Calculated properties

DLPNO-CCSD(T)/CBS//B3LYP-D4 plus ωB97M-V/SMD solvation run on cleavage of the Si–O bond by H3PO4 in water for the SiF3-OSiH3 cluster model of SiO2, 3 further explicit waters, etchant at 1 mol/L, associative path (remark: this method missed its lab check; in ωB97M-V/SMD it lies below a neighboring minimum, so is no barrier from that side) finished: ΔG_TS1 relative to the sum of the isolated reactants (Si–O bond making, T = 25 °C) = 36.3 kJ mol⁻¹, relative Gibbs energy of the third transition state (hydrogen transfer, 25 °C, separated reactants = 0) = 32.6 kJ mol⁻¹
B2GP-PLYP-D3(BJ)//ωB97X-D3(BJ) run on the gas-phase dissociative electron attachment e⁻ + 4-NCC6H4NH2 → C7H5N2 (SMILES N#Cc1ccc([NH])cc1) + H⁻, parent molecule: 4-aminobenzonitrile (remark: not checked against measurements; spin-contaminated) finished: E_th (thermochemical, 0 K) = 3.61 eV
HSE06 on r2SCAN geometries run on low-density amorphous InGaZnO4 (5.53 g/cm³), O atom (bonded to 1 In and 2 Ga; 3.08 Å from the defect) at an O vacancy holding two H (charge +2; as one H on metal and a hydroxyl; the missing O was bonded to 1 Ga and 2 Zn; nearest metals Ga at 2.1 Å, Zn at 2.2 Å, Zn at 2.5 Å, Zn at 3.3 Å and Ga at 3.9 Å) (remark: such values missed their lab check; a learned potential made the glass) finished: oxygen-17 quadrupolar coupling C_Q = 5.76 MHz
ωB97M-V//ωB97X-D3(BJ) run on gas-phase dissociative ionization e⁻ + Al(MeCp)Me → AlMe + MeCp⁺ + 2 e⁻ (remark: not checked against measurements; a ground state's spin is unsure) finished: E_th (thermochemical, 0 K) = 9.84 eV
HSE06 run on diamond-cubic germanium, interstitial Ti (Ti_i), net spin 2 μB at charge +2 and 3 μB at charge +1 (remark: such values missed their lab check) finished: Franck–Condon energy E_FC in final charge state +2, from the ground-state geometry of initial charge state +1 = 0.06 eV, Huang–Rhys S of the final charge state +2 after a vertical transition at the geometry of charge state +1 = 3.8, effective phonon energy at charge +2, +2/+1 configuration coordinate = 14 meV, Franck–Condon energy E_FC in final charge state +1, from the ground-state geometry of initial charge state +2 = 0.06 eV, Huang–Rhys S of the final charge state +1 after a vertical transition at the geometry of charge state +2 = 3.7, effective phonon energy at charge +1, +2/+1 configuration coordinate = 15 meV
a collision-limit estimate on r2SCAN-D4//PBE0-D3(BJ) run on the gas-phase reaction W(CO)5(N2) → W(CO)4(N2) + CO (remark: not checked against measurements) finished: log10 of the upper limit to the high-pressure-limit rate constant (s⁻¹) at 200 °C = -2.9, log10 of the upper limit to the high-pressure-limit rate constant (s⁻¹) at 300 °C = 0.8, log10 of the upper limit to the high-pressure-limit rate constant (s⁻¹) at 400 °C = 3.5
ωB97M-V//ωB97X-D3(BJ) run on gaseous GaMe2(NH2), name: amidodimethylgallium finished: vertical ionisation energy (VIE) = 9.32 eV
r2SCAN run on a-Ga-Zn-O (cation ratio Ga:Zn = 1:1), Zn atom (neighbours O at 1.92, 1.94 and 2.14 Å; H at 1.68 Å; nearest metal Zn at 3.05 Å; 1.68 Å from the defect) at an O vacancy holding one H (charge +1; as H on metal; the missing O was bonded to 2 Ga and 2 Zn; nearest metals Zn at 1.8 Å, Zn at 2.0 Å, Ga at 2.5 Å, Zn at 3.0 Å and Ga at 3.0 Å) (remark: such values missed their lab check; a learned potential made the glass) finished: QCC C_Q for Zn-67 = 16.6 MHz, η_Q = 0.57
B2GP-PLYP-D3(BJ)//ωB97X-D3(BJ) run on gas-phase dissociation ZnEt → Zn + C2H5 (remark: not checked against measurements) finished: bond dissociation energy at 0 K = 0.42 eV
r2SCAN+rVV10//rev-vdW-DF2 run on reaction Ru(CF3C(O)CC(CF3)O)(hfac)* → Ru(hfac)* + CF3C(O)CC(CF3)O* on Ru(0001), hfac: hexafluoroacetylacetonate (remark: this method puts whole depositions too far uphill) finished: surface reaction energy ΔE, each adsorbate in its own cell = 0.21 eV
transition-state theory on ωB97M-V//r2SCAN+rVV10 run on methylated amorphous SiO2 (a model of SiOCH), with 2.8 Si-CH3 and 1.4 OH per nm², reaction O-H* + Ru(tmm)(CO)3 → O-Ru(CO)3(tmm·H)* (Ru(tmm)(CO)3 = tricarbonyl(trimethylenemethane)ruthenium) at a full inhibitor layer of benzoic acid (bound by PhCOOH + OH* → C7H5O2* + H2O; 0.7 per nm²), 1.45 nm² cell, gas at 10 Pa (remark: not checked against measurements; one patch of a glass that a learned potential made; the product can fall back, so it assumes a further step that takes 1 s; the slab may have a lower form; with estimated vibrations) finished: log10 of the site-normalised net rate (s⁻¹) at 150 °C, parallel reactions not considered = -18.5, log10 of the site-normalised net rate (s⁻¹) at 250 °C, parallel reactions not considered = -17.4, log10 of the site-normalised net rate (s⁻¹) at 350 °C, parallel reactions not considered = -16.8
HSE06 run on half-Heusler LiInSn, r2SCAN structure (remark: its Fermi surface is small, so slight doping could change this greatly) finished: Sharvin conductance per unit area through the (001) plane = 0.0152 ×10¹⁵ S/m², Sharvin conductance per unit area through the (110) plane = 0.0148 ×10¹⁵ S/m², Sharvin conductance per unit area through the (111) plane = 0.0142 ×10¹⁵ S/m²
r2SCAN run on ruthenium monoaluminide (RuAl) [Pm-3m, no. 221], interstitial Cl (Cl_i), most stable site, Cl next to 2 Al and 4 Ru, Cl taken from Cl2 gas (remark: not checked against measurements) finished: E_sol (no ZPE) = 4.62 eV, ZPE-corrected solution energy = 4.67 eV
transition-state theory on r2SCAN+rVV10 run on non-crystalline TiO2 with 4.1 surface OH groups per square nanometer, reaction O-[C6H11]* + MoCl5 → O-MoCl4* + [C6H11]Cl at a full inhibitor layer of 3-hexyne (bound by hexyne + H* → C6H11*; 2.7 per nm²), less one molecule per cell,, 1.46 nm² cell, gas at 10 Pa (remark: not checked against measurements; an unconfirmed saddle; one patch of a glass that a learned potential made; the separated products may be too high; with estimated vibrations) finished: log10 of the site-normalised net rate (s⁻¹) at 250 °C, parallel reactions not considered = -3.5, log10 of the site-normalised net rate (s⁻¹) at 400 °C, parallel reactions not considered = -2.3, log10 of the site-normalised net rate (s⁻¹) at 550 °C, parallel reactions not considered = -2.1
PBEsol ΔSCF on r2SCAN geometries run on Ti3AlC(001)/a-HfO2/Ti3AlC(001) MIM structure, Al atom (bonded to 8 Ti at 2.85 to 3.13 Å and 1 Hf at 3.30 Å; 1.7 Å from the defect's centre; in the electrode's outer plane) at an O vacancy (1.8 Å into the amorphous HfO2 from the electrode's outer plane) in a stack (remark: atoms' shifts narrowly missed their lab check; one small model of the interface; the stack's own moments are left out; the frozen core made Al's shifts 12% off in test molecules) finished: Al 2p BE shift vs. the mean BE inside the defect-free electrode = 0.33 eV, initial-state contribution to the Al 2p core-level shift relative to the mean line position inside the electrode without the defect = 0.45 eV, screening contribution to the Al 2p binding-energy shift, referenced to the average inside the electrode of the defect-free stack = -0.12 eV
ωB97M-V//ωB97X-D3(BJ) run on electron-impact ion-pair formation from gas-phase RuH4 giving rearranged RuH3⁺ and H⁻ (remark: not checked against measurements) finished: E_th (thermochemical, 0 K) = 9.76 eV
HSE06 ΔSCF on r2SCAN+rVV10 geometries run on adsorbate-free Si(100) with buckled Si-Si dimers in a p(2×2) arrangement, surface Si atom (bonded to 3 Si, and to N of the adsorbate; 0.4 Å below the adsorbate-free surface's top heavy atom) beside intact adsorbed aniline, coverage 0.85 per nm² finished: Si 2p3/2 binding energy (referenced to the vacuum level of the adsorbate-free surface, calibrated to one measured line) = 105.22 eV, Si 2p3/2 BE shift from the substrate signal = 0.93 eV
r2SCAN+rVV10 run on Sn adatom on free-standing monolayer 2H-MoS2 (remark: not checked against measurements) finished: binding energy of the free neutral atom to the sheet (positive if bound) = 1.19 eV
r2SCAN+rVV10 run on Pca2_1 Hf0.5Zr0.5O2(111) ferroelectric capacitor with Mo(111) electrodes under short-circuit boundary conditions, 6 cation planes thick, ordered alloy, bcc Mo strained to fit the film, abrupt single-domain model, polarization counted from cubic fluorite (remark: not checked against measurements; the electrode is strained by up to 7.2%) finished: out-of-plane polarization at the film center normalized to the bulk value = 114 %
rev-vdW-DF2 run on Al(C2H5)2* on Al/Sc-terminated Al3Sc(111) (remark: this method missed its lab check) finished: reaction energy of formation from solid aluminum, gaseous CH4 and gaseous H2 = 1.71 eV
transition-state theory on ωB97M-V//r2SCAN+rVV10 run on OH/NH-covered β-Si3N4(0001), with 6.0 OH nm⁻² and 6.0 NH nm⁻², reaction O-H* + Hf(OiPr)4 → O-Hf(OiPr)3* + iPrOH (Hf(OiPr)4 = tetraisopropoxohafnium), 1.50 nm² cell, gas at 10 Pa (remark: r2SCAN+rVV10 missed its lab check on sticking probabilities; the slab has a lower form) finished: log10 of the site-normalised net rate (s⁻¹) at 150 °C, parallel reactions not considered = 4.1, log10 of the site-normalised net rate (s⁻¹) at 250 °C, parallel reactions not considered = 4.1, log10 of the site-normalised net rate (s⁻¹) at 350 °C, parallel reactions not considered = 4.0, log10 of the site-normalised net rate (s⁻¹) at 450 °C, parallel reactions not considered = 3.9
transition-state theory on HSE06-D3(BJ)//r2SCAN+rVV10 (no better than guessing on published processes) run on bare Si(100), with buckled dimers (p(2×2)) versus dried amorphous SiO2, with strained, exposed Si and 1.4 free OH per nm², initial uptake of SiHCl3 with no inhibitor, precursor at 10 Pa (remark: r2SCAN+rVV10 missed its lab check on sticking probabilities; first steps on ideal surfaces, not a film's selectivity; one patch of a glass that a learned potential made; the limits are for a further step that takes 1 s or no time; the slab has a lower form; this approach missed its lab check on selectivity; uptake on dried SiO2 may be too high) finished: lower bound on log₁₀ of the uptake rate on bare Si relative to that on dried SiO2 (T = 400 °C) = 1.5, lower bound on log₁₀ of the uptake rate on bare Si relative to that on dried SiO2 (T = 500 °C) = 1.4, lower bound on log₁₀ of the uptake rate on bare Si relative to that on dried SiO2 (T = 600 °C) = 1.1, upper bound on log10 of the uptake rate ratio of bare Si to dried SiO2 at 400 °C = 4.2, upper bound on log10 of the uptake rate ratio of bare Si to dried SiO2 at 500 °C = 4.8, upper bound on log10 of the uptake rate ratio of bare Si to dried SiO2 at 600 °C = 4.2
binary-encounter-Bethe (BEB) theory on Hartree-Fock orbitals with an ωB97M-V threshold run on gaseous Li(dmae), name: (2-dimethylaminoethoxo)lithium (remark: not checked against measurements) finished: peak total electron-impact ionisation cross-section = 16.2 Å², electron energy at which the ionization cross section peaks = 78 eV
PBEsol on r2SCAN+rVV10 geometries run on free-standing (111) slab of cubic (Fm-3m) ZrO2 with 2 cation layers, bare, held to its symmetry (remark: not checked against measurements; keeps its phase only while its symmetry is held) finished: surface energy σ (mean of both faces) = 0.99 J m⁻², ΔE_tot w.r.t. the bulk P21/c phase = 833.6 meV per cation, magnitude of the vacuum potential step across the slab = 0.00 eV
HSE06 band edges on the r2SCAN+rVV10 line-up run on a shorted capacitor of wurtzite Al0.86Sc0.14N (0001) between Cu(111) electrodes, 8 cation planes thick, ordered alloy with zigzag chains of the rarer cation, fcc Cu strained to fit the film, abrupt single-domain model (remark: this method missed its lab check) finished: electron barrier Φ_e at the interface with negative bound polarization charge = 2.36 eV, electron Schottky barrier height with polarization pointing toward the interface = 2.27 eV, φ_Bp at the interface where P points from the electrode into the film = 2.43 eV, hole barrier height for polarization directed toward the interface = 2.52 eV
r2SCAN run on WSi2 [I4/mmm], slip by 1/2[1-11] on (110), between atomic planes 2.29 Å apart, under 2% compressive biaxial strain in the plane (remark: not checked against measurements) finished: unstable stacking fault energy γ_usf with relaxation only normal to the slip plane = 2706 mJ/m², fractional slip displacement at the energy maximum, relaxed only along the plane normal = 0.27, peak restoring shear stress from the GSFE curve, normal-only relaxation = 34.19 GPa
r2SCAN+rVV10 run on clean TiSi2(001) with the C54 structure, reaction RuCpEt(CO)2 → Ru(C5H5)(CO)2* + Et* (RuCpEt(CO)2 = dicarbonyl(cyclopentadienyl)(ethyl)ruthenium), 1.57 nm² cell (remark: not checked against measurements; other bonds change too; the slab has a lower form) finished: energy change from isolated reactants to adsorbed products, surface annealed = -3.36 eV
r2SCAN-D4//ωB97X-D3(BJ) run on the gas-phase ion-pair formation e⁻ + SiCl2(NCO) → SiCl(NCO)⁺ + Cl⁻ + e⁻ (remark: not checked against measurements) finished: E_th (thermochemical, 0 K) = 8.68 eV
RPBE run on interstitial N at the (111) twin boundary in MnP-type NiSi, one solute atom per 1.14 nm² (remark: not checked against measurements; the cut leaves faces that lie above the crystal's plain ones) finished: solute-induced change in the work of separation per solute atom in the Rice-Wang model, solute staying where cleavage leaves it (negative = embrittling) = -0.24 eV
transition-state theory on r2SCAN+rVV10 run on single Mo adatom at a densely packed step edge of W(110) (remark: this method missed its lab check on barriers; the slab's magnetism may be an artefact) finished: Γ_edge per path for hops along the step foot at 25 °C = 0.099 s⁻¹, Γ_edge per path for hops along the step foot at 100 °C = 51 s⁻¹, Γ_edge per path for hops along the step foot at 250 °C = 64000 s⁻¹, Γ_edge per path for hops along the step foot at 400 °C = 3.3e+06 s⁻¹
r2SCAN run on interfacial Ti at coincident Cu(111)/Ru(0001), one solute atom per 0.72 nm², matched at 13:12 surface cells, rotated by 16.1°, Ru strained by -2.7% and -2.7% (remark: this method missed its lab check; an idealized interface, with no sites tried inside the Ru; the conductor would break within itself first) finished: Rice-Wang change in work of separation per solute atom, solute on the Cu fracture surface (negative if embrittling) = 0.84 eV, segregation-induced change in ideal work of fracture per unit area, solute ending up on the Cu fracture surface = 0.19 J m⁻²
RPBE on r2SCAN geometries run on zirconium(IV) carbide (ZrC) [Fm-3m, no. 225], shear displacement of 1/2[110] across the (001) slip plane (remark: not checked against measurements) finished: unstable stacking fault energy γ_usf with relaxation only normal to the slip plane = 2642 mJ/m²